harmonic transition-state theory on r²SCAN+rVV10//rev-vdW-DF2 predicts that the reaction Cu(hfac)* + H* → Cu* + Hhfac* on Al/Cu-terminated η2-CuAl(001) (axes b < c < a) (Hhfac: hexafluoroacetylacetone (enol), hfac: hexafluoroacetylacetonate) (remark: the same calculation in rev-vdW-DF2 missed its lab check on barriers; the saddle is only one stage's, and another may be higher; DFT didn't follow the whole path) has a 200 °C forward rate constant per site at unit coverages, log10(k/s⁻¹) of -2.6, a 300 °C forward rate constant per site at unit coverages, log10(k/s⁻¹) of 0.2, a 400 °C forward rate constant per site at unit coverages, log10(k/s⁻¹) of 2.1 and a log10 of the site-normalized backward rate constant in s⁻¹ at unit coverages, 300 °C of 6.9.
HISS gives O_i in amorphous InGaZnO₄ with a low mass density of 5.53 g/cm³ (site hosting a peroxide anion at net defect charge 0, cation–O distances 1.94 Å (Ga) and 2.19 Å (In) for one atom, 2.02 Å (Ga) and 2.14 Å (In) for the other) (remark: a learned potential made the glass; not checked against measurements, and a related check on crystals missed; a single hole may be bound too weakly; one site in one model) a (-/0) charge transition level below the CBM of 0.96 eV, a (2-/-) charge transition level below the CBM of 2.26 eV, a (-/0) charge transition level above the VBM of 2.34 eV and a (2-/-) charge transition level above the VBM of 1.04 eV.
r²SCAN on HSE06 geometries predicts that the Oᵢ-Ge(Zr) associate in m-O₂Zr (charge +1, spin 1/2, about C1 symmetry, nucleus: O with 3 Zr at 2.05 to 2.15 Å, 2.98 Å from the atom with the most spin) has a ¹⁷O C_Q of 1.78 MHz and a Voronoi spin population of the atom of 0.047 electrons.
DFT-r2SCAN gives an O atom (bonded to 2 In and 2 Zn; 3.58 Å from the defect) at an O vacancy with one H 2.1 Å away (charge -1; as H on metal; the missing O was bonded to 1 In and 3 Zn; the metals nearest to the vacant site are Zn at 1.6 Å, Zn at 1.9 Å, In at 2.0 Å, Zn at 2.7 Å and Zn at 3.3 Å) in amorphous mixed oxide of indium, gallium and zinc in the atomic proportions 3:1:1 (remark: such values missed their lab check; a learned potential made the glass; it may ionize in a larger cell; metals trap two of the electrons, and in HSE06 such forms are almost never as stable as charge +1; the sign means little, as η is near 1) a NQCC C_Q for ¹⁷O of -1.41 MHz and an EFG asymmetry parameter η of 0.95.
RPBE//rev-vdW-DF2 gives the loss of one O atom from adsorbed CHCCHO to the Rh(100) surface, leaving CHCCH* and O* (remark: not checked against measurements) a reaction energy for separately adsorbed reactants and products of 0.22 eV.
HSE06 on r²SCAN+rVV10 geometries gives polar o-phase (Pca21) Hf₀.₅Zr₀.₅O₂ containing uncompensated O vacancies at a site concentration of 3.12% ((001) epitaxial film, -2% biaxial strain, alloy modeled by one Hf₁₆Zr₁₆O₆₂ SQS) (remark: not checked against measurements) a calculated E_g (counting any defect levels) of 2.43 eV.
PBEsol on HSE06 geometries gives a Pt(Ge) center in diamond-cubic Ge (at the measured lattice, charge -1, spin 1/2, about Cs symmetry, nucleus: Ge with 4 Ge at 2.45 to 2.49 Å, 3.85 Å from the atom with the most spin, mean of 2 alike) (remark: not a gapped ground state in this method; sensitive to the k-mesh) a Voronoi spin population of the atom of 0.011 electrons.
RPBE//rev-vdW-DF2 gives TiBr₄ adsorbed on the Si-terminated (111) face of C54-type TiSi₂ after preadsorption of 17.6 H atoms per nm² (simulation cell of 1.36 nm² in the surface plane) (remark: the same calculation in rev-vdW-DF2 missed its lab check on clean surfaces; the surface itself rearranges; an adsorbed state may be short-lived; the layer has a lower arrangement that the search missed; the search may have missed a lower arrangement of the layer; may include a further rebuilding of the surface; it binds differently on the clean surface) a ΔE_ads relative to the clean surface (positive = weaker adsorption) of -0.08 eV.
DFT-r2SCAN gives polar orthorhombic (Pca21) Hf0.5Zr0.5O2 with K on 6.25% of the cation sites and compensating vacancies on 4.69% of the O sites (stress-free, one quasi-random Hf15Zr15K2O61 cell) (remark: not checked against measurements; a more distorted form of the stress-free polar phase is lower) a tr(ε_∞)/3 of 4.70.
ωB97X-D3(BJ) predicts that gaseous Hf(OMe)4(py)⁻ (doublet, anion of: tetramethoxo(pyridine)hafnium) has a widest O–Hf–O angle of 122 degrees.
DD-PBE0 on HSE06 geometries predicts that the S(O)-Nb(Hf) associate in monoclinic HfO₂ (charge 0, spin 1/2, on the O site with 3 Hf at a mean 2.08 Å, about C1 symmetry, nucleus: O with 2 Hf at 2.07 to 2.08 Å and 1 Nb at 2.09 Å, 2.09 Å from the atom with the most spin) (remark: the sign means little, as η is near 1) has a ¹⁷O C_Q of 2.32 MHz.
DD-PBE0 on HSE06 geometries gives N on O's site next to Na on Mg's site in MgO in Fm-3m (charge -1, spin 1/2, about C4v symmetry, nucleus: O with 6 Mg at 2.08 to 2.13 Å, 3.01 Å from the atom with the most spin, mean of 4 alike) an isotropic hyperfine parameter a for ¹⁷O of 1.77 MHz, a ¹⁷O dipolar hyperfine coupling T (A∥ = a_iso + 2T) of -0.15 MHz, a ¹⁷O C_Q of 0.34 MHz and a Voronoi spin population of the atom of -0.001 electrons.